{"formula": "AlCoNaH5", "sg": "P4/nmm", "xc": "r2SCAN meta-GGA", "net magnetic moment [μB/atom]": 0.00}
{"formula": "SBr2", "sg": "Pnn2", "xc": "r²SCAN+D4", "net magnetic moment [μB/atom]": 0.00}
{"formula": "Rb3K7Cd3O8", "sg": "Cm", "xc": "GGA-PBEsol", "net magnetic moment [μB/atom]": 0.00}
{"formula": "MnNiO3", "sg": "Im-3", "xc": "r2SCAN meta-GGA", "net magnetic moment [μB/atom]": 0.50, "lab value": "MnNiO3 (R-3): saturation moment per atom = 0.152 μB (0 K)"}
{"formula": "Cs2Te5", "sg": "Cmcm", "xc": "HSEsol", "net magnetic moment [μB/atom]": 0.00}
{"formula": "Lu2SrO2F4", "sg": "Aea2", "xc": "r²SCAN+rVV10", "net magnetic moment [μB/atom]": 0.00}
{"formula": "Ba5Se4", "sg": "I4/m", "xc": "r²SCAN+rVV10", "net magnetic moment [μB/atom]": 0.00}
{"formula": "LaTlO3", "sg": "P21/m", "xc": "HSE06 hybrid DFT", "net magnetic moment [μB/atom]": 0.00}
{"formula": "Rh6Os3Hf7Mg2", "sg": "P-3m1", "xc": "GGA-PBE", "net magnetic moment [μB/atom]": 0.00}
{"formula": "NbF5", "sg": "C2/c", "xc": "r2SCAN meta-GGA", "net magnetic moment [μB/atom]": 0.00}
{"formula": "Bi3Na2CsF12", "sg": "P3", "xc": "GGA-PBE", "net magnetic moment [μB/atom]": 0.00}
{"formula": "CdIr5Ba4", "sg": "Pmmm", "xc": "r2SCAN meta-GGA", "net magnetic moment [μB/atom]": 0.06}
{"formula": "V2Cr3S6Cl2", "sg": "P-3m1", "xc": "r2SCAN meta-GGA", "remark": "the magnetic order is undecided", "net magnetic moment [μB/atom]": 0.00}
{"formula": "Sn2MgAs2", "sg": "R-3m", "xc": "r2SCAN meta-GGA", "net magnetic moment [μB/atom]": 0.00}
{"formula": "PdCaCs2Cl6", "sg": "I4/mmm", "xc": "GGA-PBE", "net magnetic moment [μB/atom]": 0.00}
{"formula": "CsFeTiO4", "sg": "Ima2", "xc": "r2SCAN meta-GGA", "net magnetic moment [μB/atom]": 0.00}
{"formula": "CsGeCl3", "sg": "P21/m", "xc": "HSEsol", "net magnetic moment [μB/atom]": 0.00}
{"formula": "Mg(OH)2", "sg": "Cmc21", "xc": "r²SCAN+U+rVV10", "net magnetic moment [μB/atom]": 0.00}
{"formula": "Fe8O9", "sg": "R-3", "xc": "r²SCAN+U", "net magnetic moment [μB/atom]": 0.00}
{"formula": "TaCrCeO6", "sg": "Cm", "xc": "GGA-PBE", "net magnetic moment [μB/atom]": 0.33}
{"formula": "Ca4LaSbTe4", "sg": "I4/m", "xc": "r2SCAN meta-GGA", "net magnetic moment [μB/atom]": 0.00}
{"formula": "BeZnSi2O6", "sg": "C222", "xc": "r2SCAN meta-GGA", "net magnetic moment [μB/atom]": 0.00}
{"formula": "Mn4FeCo3", "sg": "P4/nmm", "xc": "r2SCAN meta-GGA", "net magnetic moment [μB/atom]": 0.00}
{"formula": "OsRhSr2O6", "sg": "I4/m", "xc": "r2SCAN meta-GGA", "net magnetic moment [μB/atom]": 0.30}